r2SCAN+SOC run on VWGe4 (space group C2/m, #12) finished: enthalpy of formation = 0.0 eV per atom
PET-MAD-S 1.6 (machine-learned potential) run on CsK3S2 (space group P-4m2) finished: enthalpy of formation = -1.3 eV per atom